First-principles data

InKF4 (space group Cmc2_1, no. 36); r2SCAN; crystal density: 3.67 g/cm³; energy relative to competing phases: 16 meV per atom; energy of cohesion: 4.05 eV per atom
CdCs2P2O7 (space group Pnma, no. 62); HSE06; theoretical smallest direct gap: 5.32 eV
NbTi2B2 (space group P4/mbm, no. 127); r2SCAN; heat of formation: -0.60 eV per atom
ReRbO2Cl4 (space group C2, no. 5), no spin; r2SCAN+rVV10; crystal density: 3.92 g/cm³; energy of cohesion: 3.93 eV per atom
W2NbB4 (space group Immm, no. 71); r2SCAN; cell volume per atom: 9.8 A^3/atom
ScS2C2N2Cl (space group C2/m, no. 12); r2SCAN+D4; ε_s: 8.7
K2Si2O5 (space group C2/c, no. 15); r2SCAN+rVV10; theoretical bandgap: 4.80 eV
YScV2O8 (space group I-4m2); HSE06; theoretical smallest direct gap: 4.31 eV
Bi5NaS8 (space group C2/m, no. 12); HSE06; theoretical smallest direct gap: 1.46 eV; theoretical E_g (with SOC): 0.74 eV
Lu2OBrCl5 (space group Cm, no. 8); rev-vdW-DF2; cell volume per atom: 26.8 A^3/atom
Ta3C2 (space group R-3m, no. 166); phonons alone in r2SCAN, at 300 K; r2SCAN electron mean free path at 300 K: 9.5 nm
TaSeS (space group R3m, no. 160), lithium interstitial (Li_i); r2SCAN; binding energy for single-Li insertion: 2.03 eV; voltage on addition of one Li atom: 2.03 V; ΔV_rel(Li_i): 10.9 Å^3; total magnetic moment of the cell with one extra Li atom relative to the pristine cell: 0.00 Bohr magnetons